{"compound": "Hf₄CoSi", "space_group": "I422, no. 97", "method": "LAK", "remark": "doubtful: it includes the strain energy of another functional's geometry", "formation energy [eV per atom]": -0.34}